At the DFT-LDA level, the (100) surface of Mg2InBi [Pmmn] (13.3 Å film) (remark: doubtful: the cells may differ in a second way, such as a distortion that only some of them made, so their differences needn't come from the stated change) shows an electronic density of states near the Fermi level (within about 0.2 eV) of 0.481 states/eV per atom. At the HSE06+D3(BJ) level, Sb substituting for Mo (site 1 of 2) in TaWMo2Se8 [Cm] (1 in 4) (remark: doubtful: the cells may differ in a second way, such as a distortion that only some of them made, so their differences needn't come from the stated change) shows a ΔE_sub of 4.81 eV.